First-principles data

We ran LAK on BaO2 (Pnma) (external pressure of 4.5 GPa) (remark: doubtful) and found that its electron band mass is 2.05 m0.
When MgCuZn (Imma) (ε_[100] = +1%, uniaxial) is calculated with DFT-PBEsol, the lattice constant a is 5.044 Å, the cell parameter along the b axis is 5.038 Å, the unit-cell edge length c is 6.998 Å, the ρ is 5.724 g/cm3, the average nearest-neighbor distance ⟨d_NN⟩ is 2.627 Å and the minimum first-shell distance around Mg is 2.887 Å.
When MgSO (R3m) (+1.6% (0001) biaxial strain) is calculated with CHGNet 0.3.0 (machine-learned potential), the average volume per atom is 14.5 Å³/atom.
We ran DFT-PBEsol on Ba2MnCdO4 (P4/mmm) and found that its average volume per atom is 17.0 Å³/atom.
When Ba5Ni2CrO10 (I4/mmm) is calculated with PBE+U, the average volume per atom is 16.2 Å³/atom.
We ran LDA (VWN) on PbSiP2 (R3m) (external pressure of 4 GPa) and found that its computed band gap is 0.00 eV.
We ran DFT (LDA) on ordered Ge0.75Sn0.25 (P21/m) and found that its average DOS within approximately ±0.2 eV of the Fermi level is 0.099 states/eV per atom.
We ran DFT-PBEsol on PdAuSn2 (P-3m1) and found that its lattice constant a is 4.160 Å, its unit-cell edge length c is 5.590 Å, its ρ is 10.72 g/cm3, its average nearest-neighbor distance ⟨d_NN⟩ is 2.752 Å, its minimum first-shell distance around Pd is 2.738 Å and its maximum first-shell bond length around palladium is 2.795 Å.